DFT results

Task: estimate the DFT-LDA result for Ruddlesden-Popper Ba<sub>2</sub>SnO<sub>4</sub> (space group I4/mmm).
Answer: m<sub>e</sub>* 0.38 mₑ

Q: What does DFT-LDA give for Lu2NbVO8 (space group I-4m2)?
A: The m<sub>e</sub>* is 1.25 mₑ.

Task: estimate the DFT-LDA result for RhGaSe<sub>3</sub> (space group P2<sub>1</sub>/m).
Answer: m<sub>e</sub>* 0.53 mₑ

Q: What does DFT-LDA give for zinc blende MgSe?
A: The m<sub>e</sub>* is 0.17 mₑ.

Task: estimate the r²SCAN result for a sheet of Pb<sub>2</sub>CdO<sub>2</sub>I<sub>2</sub> (space group C2/m) (2 layers thick).
Answer: m<sub>e</sub>* 0.35 mₑ

Q: What does AM05 give for BaSr3Bi2S (space group I4mm)?
A: The m<sub>e</sub>* is 0.07 mₑ.

Task: estimate the GGA-PBEsol result for Be<sub>2</sub>Sn<sub>2</sub>PAs<sub>3</sub> (space group C2).
Answer: m<sub>e</sub>* 0.30 mₑ

Q: What does DFT-LDA give for Mg<sub>3</sub>CdSe<sub>4</sub> (space group P-43m)?
A: The m<sub>e</sub>* is 0.14 mₑ.

Task: estimate the GGA-PBEsol result for Ti<sub>4</sub>CoIr<sub>3</sub>As<sub>4</sub> (space group P-43m).
Answer: m<sub>e</sub>* 0.60 mₑ

Q: What does GAM give for Pb<sub>5</sub>S<sub>2</sub>SeTe<sub>2</sub> (space group C2/m) (remark: doubtful)?
A: The m<sub>e</sub>* is 0.16 mₑ.

Task: estimate the rVV10 result for a sheet of Mg<sub>2</sub>VI<sub>6</sub> (space group P-31m) (1-layer) (remark: doubtful).
Answer: m<sub>e</sub>* 2.21 mₑ

Q: What does HSEsol give for Cr<sub>2</sub>Se<sub>2</sub>ClI (space group Pmm2) (remark: doubtful)?
A: The m<sub>e</sub>* is 0.61 mₑ.

Task: estimate the rVV10 result for a sheet of RaGa<sub>2</sub>Br<sub>6</sub> (space group R3) (4 layers thick).
Answer: m<sub>e</sub>* 0.88 mₑ

Task: estimate the r²SCAN result for Li2B2Se3S (space group C2).
Answer: m<sub>e</sub>* 0.41 mₑ

Task: estimate the r2SCAN+D3(BJ) result for a sheet of NbSeSI2 (space group P-1) (1 layer).
Answer: m<sub>e</sub>* 0.95 mₑ

Task: estimate the r²SCAN result for Ca<sub>2</sub>SnS<sub>2</sub>O<sub>2</sub> (space group Pbam).
Answer: m<sub>e</sub>* 0.37 mₑ

Task: estimate the GFN1-xTB (tight binding) result for W<sub>3</sub>SeS<sub>4</sub>Te (space group Cm) (remark: doubtful: it relaxed to a cell whose proportions differ from the given one's by over 8%).
Answer: m<sub>e</sub>* 0.61 mₑ

Q: What does DFT-LDA give for a sheet of Pb2GeBr6 (space group P-31m) (1 layer)?
A: The m<sub>e</sub>* is 0.30 mₑ.

Q: What does PBEsol+D3 give for a sheet of Bi2Sb2TeSe5?
A: The m<sub>e</sub>* is 0.11 mₑ.

Task: estimate the r²SCAN result for Ca<sub>5</sub>As<sub>4</sub>P<sub>4</sub> (space group C2/m).
Answer: m<sub>e</sub>* 0.47 mₑ

Task: estimate the GGA-PBEsol result for CdAl<sub>4</sub>As<sub>2</sub>P<sub>2</sub>S (space group Pm).
Answer: m<sub>e</sub>* 0.32 mₑ

Q: What does BEEF-vdW give for Sr<sub>4</sub>Ag<sub>4</sub>Te<sub>3</sub>SBr<sub>4</sub> (space group I4mm)?
A: The m<sub>e</sub>* is 0.22 mₑ.

Q: What does r2SCAN+rVV10 give for Li<sub>2</sub>Ta<sub>5</sub>NbO<sub>16</sub> (space group Pc) (remark: doubtful)?
A: The m<sub>e</sub>* is 2.11 mₑ.

Task: estimate the r²SCAN result for Li<sub>2</sub>Ba<sub>2</sub>SbBi (space group P-6m2).
Answer: m<sub>e</sub>* 0.36 mₑ

Task: estimate the HSE result for Hf2PtNiSi2 (space group R3m) (remark: doubtful).
Answer: m<sub>e</sub>* 0.98 mₑ

Task: estimate the GGA-PBEsol result for Hf<sub>3</sub>ZrPt<sub>4</sub>Ga<sub>2</sub>Bi<sub>2</sub> (space group C2).
Answer: m<sub>e</sub>* 0.70 mₑ

Q: What does r²SCAN give for Bi<sub>8</sub>O<sub>8</sub>TeS<sub>3</sub> (space group C2/m)?
A: The m<sub>e</sub>* is 0.20 mₑ.

Q: What does SCAN give for InGaAl2Se6 (space group Cm, #8)?
A: The m<sub>e</sub>* is 0.20 mₑ.

Task: estimate the HSE12 result for BeHg<sub>3</sub>S<sub>4</sub> (space group P-43m).
Answer: m<sub>e</sub>* 0.16 mₑ

Q: What does HSE give for LaCmCl<sub>6</sub> (space group P-6)?
A: The m<sub>e</sub>* is 0.93 mₑ.

Q: What does HSE give for ZnSiO<sub>3</sub> (space group R3c)?
A: The m<sub>e</sub>* is 0.34 mₑ.

Q: What does WC give for Al4SnSiSe2 (space group I-4) (remark: doubtful)?
A: The m<sub>e</sub>* is 0.16 mₑ.